{"compound": "InAlTeO6", "space_group": "P-31c", "system": "at 300 K", "method": "r2SCAN", "κL along a [W m-1 K-1]": 16, "lattice thermal conductivity along the b axis [W m-1 K-1]": 16, "lattice thermal conductivity along the c axis [W m-1 K-1]": 15}
{"compound": "Sc2VTe4", "space_group": "Cm", "system": "at 600 K", "method": "r2SCAN+rVV10", "κL along a [W m-1 K-1]": 1.8, "lattice thermal conductivity along the b axis [W m-1 K-1]": 2.7, "lattice thermal conductivity along the c axis [W m-1 K-1]": 1.7}
{"compound": "P2TeSe6", "space_group": "R3, No. 146", "system": "calculated at 300 K", "method": "r2SCAN+rVV10", "lattice contribution to the thermal conductivity [W m-1 K-1]": 1.0, "lattice thermal conductivity κ_pure of isotopically pure material [W m-1 K-1]": 1.0, "lattice contribution to the thermal conductivity with 100 nm grains [W m-1 K-1]": 0.81, "phonon thermal diffusivity Dph [mm²/s]": 0.72, "CV [MJ/(m³ K)]": 1.42, "heat-capacity-weighted relative anharmonic linewidth (% of phonon frequency)": 2.1}
{"compound": "YCrIrO6", "space_group": "P-31c, No. 163", "system": "calculated at 600 K", "method": "r2SCAN+U", "κL along a [W m-1 K-1]": 4.1, "lattice thermal conductivity along the b axis [W m-1 K-1]": 4.1, "lattice thermal conductivity along the c axis [W m-1 K-1]": 3.3}
{"compound": "MgNiF5", "space_group": "P21/c, No. 14", "system": "calculated at 600 K", "method": "r2SCAN+U", "lattice contribution to the thermal conductivity [W m-1 K-1]": 2.1, "lattice thermal conductivity κ_pure of isotopically pure material [W m-1 K-1]": 2.1, "lattice contribution to the thermal conductivity with 100 nm grains [W m-1 K-1]": 1.9, "phonon thermal diffusivity Dph [mm²/s]": 0.60, "CV [MJ/(m³ K)]": 3.48, "heat-capacity-weighted relative anharmonic linewidth (% of phonon frequency)": 6.8}
{"compound": "MgTa2O6", "space_group": "Pbcn", "system": "at 300 K", "method": "r2SCAN", "κL along a [W m-1 K-1]": 5.3, "lattice thermal conductivity along the b axis [W m-1 K-1]": 5.8, "lattice thermal conductivity along the c axis [W m-1 K-1]": 9.1}
{"compound": "CuUO4", "space_group": "P21/c, No. 14", "system": "calculated at 600 K", "method": "r2SCAN", "κL along a [W m-1 K-1]": 4.6, "lattice thermal conductivity along the b axis [W m-1 K-1]": 3.7, "lattice thermal conductivity along the c axis [W m-1 K-1]": 3.5}
{"compound": "MnZr(AsO4)2", "space_group": "I-4m2, No. 119", "system": "calculated at 600 K", "method": "r2SCAN+U", "lattice contribution to the thermal conductivity [W m-1 K-1]": 3.6, "lattice thermal conductivity κ_pure of isotopically pure material [W m-1 K-1]": 3.6, "lattice contribution to the thermal conductivity with 100 nm grains [W m-1 K-1]": 3.0, "phonon thermal diffusivity Dph [mm²/s]": 1.1, "CV [MJ/(m³ K)]": 3.18, "heat-capacity-weighted relative anharmonic linewidth (% of phonon frequency)": 3.7}
{"compound": "La3Si2O8F", "space_group": "C2/c, No. 15", "system": "calculated at 600 K", "method": "r2SCAN", "lattice contribution to the thermal conductivity [W m-1 K-1]": 1.4, "lattice thermal conductivity κ_pure of isotopically pure material [W m-1 K-1]": 1.4, "lattice contribution to the thermal conductivity with 100 nm grains [W m-1 K-1]": 1.3, "phonon thermal diffusivity Dph [mm²/s]": 0.53, "CV [MJ/(m³ K)]": 2.65, "heat-capacity-weighted relative anharmonic linewidth (% of phonon frequency)": 5.8}
{"compound": "CsCeCuS3", "space_group": "Cmcm, No. 63", "system": "calculated at 300 K", "method": "r2SCAN+rVV10", "κL along a [W m-1 K-1]": 3.2, "lattice thermal conductivity along the b axis [W m-1 K-1]": 1.1, "lattice thermal conductivity along the c axis [W m-1 K-1]": 2.6}
{"compound": "β-OsP4", "space_group": "P-1", "system": "at 600 K", "method": "r2SCAN", "κL along a [W m-1 K-1]": 12, "lattice thermal conductivity along the b axis [W m-1 K-1]": 12, "lattice thermal conductivity along the c axis [W m-1 K-1]": 12}
{"compound": "Pr4O4Se3", "space_group": "Amm2, No. 38", "system": "calculated at 600 K", "method": "r2SCAN", "lattice contribution to the thermal conductivity [W m-1 K-1]": 2.6, "lattice thermal conductivity κ_pure of isotopically pure material [W m-1 K-1]": 2.6, "lattice contribution to the thermal conductivity with 100 nm grains [W m-1 K-1]": 2.1, "phonon thermal diffusivity Dph [mm²/s]": 1.3, "CV [MJ/(m³ K)]": 1.94, "heat-capacity-weighted relative anharmonic linewidth (% of phonon frequency)": 3.2}
{"compound": "wurtzite AlP", "space_group": "P63mc, No. 186", "system": "calculated at 300 K", "experiment": "AlP (cubic, F-43m): thermal conductivity 92 W/(m K); AlP (sphalerite, F-43m): thermal conductivity 92 W/(m K) (300 K)", "method": "r2SCAN", "κL along a [W m-1 K-1]": 98, "lattice thermal conductivity along the b axis [W m-1 K-1]": 98, "lattice thermal conductivity along the c axis [W m-1 K-1]": 91}
{"compound": "ZnHfN2", "space_group": "P3m1", "system": "at 600 K", "method": "r2SCAN", "lattice contribution to the thermal conductivity [W m-1 K-1]": 4.0, "lattice thermal conductivity κ_pure of isotopically pure material [W m-1 K-1]": 4.1, "lattice contribution to the thermal conductivity with 100 nm grains [W m-1 K-1]": 3.2, "phonon thermal diffusivity Dph [mm²/s]": 1.3, "CV [MJ/(m³ K)]": 3.20, "heat-capacity-weighted relative anharmonic linewidth (% of phonon frequency)": 7.5}
{"compound": "CsZr2(PO4)3", "space_group": "R-3c", "system": "at 600 K", "method": "r2SCAN", "lattice contribution to the thermal conductivity [W m-1 K-1]": 1.3, "lattice thermal conductivity κ_pure of isotopically pure material [W m-1 K-1]": 1.3, "lattice contribution to the thermal conductivity with 100 nm grains [W m-1 K-1]": 1.2, "phonon thermal diffusivity Dph [mm²/s]": 0.54, "CV [MJ/(m³ K)]": 2.41, "heat-capacity-weighted relative anharmonic linewidth (% of phonon frequency)": 6.3}
{"compound": "Sr5Si2P6", "space_group": "Pbam, No. 55", "system": "calculated at 600 K", "method": "r2SCAN+rVV10", "lattice contribution to the thermal conductivity [W m-1 K-1]": 1.7, "lattice thermal conductivity κ_pure of isotopically pure material [W m-1 K-1]": 1.7, "lattice contribution to the thermal conductivity with 100 nm grains [W m-1 K-1]": 1.4, "phonon thermal diffusivity Dph [mm²/s]": 1.0, "CV [MJ/(m³ K)]": 1.64, "heat-capacity-weighted relative anharmonic linewidth (% of phonon frequency)": 3.3}